Simulation summary

Formula  Space group  System  Method  Nearest-neighbor distance of F at the dislocation core, charge state +1 [Å]  Löwdin Q(F), core site, charge state +1 [e]  Lowest-energy site to core center distance (q = +1) [Å]  Excess Voronoi volume of its most stable site in the clean dislocation core, for charge state +1 [%]
SiC (silicon carbide)  No. 186  substitutional F on the C site at the C-core 90° Shockley partial in the basal plane, 4H polytype, Burgers vector 1/3⟨1-100⟩, line along ⟨11-20⟩, glide plane (0001), core structure: glide set, with the single-period reconstruction, one defect per 12.3 Å of line  r2SCAN  1.79  -0.39  1.4  -6.0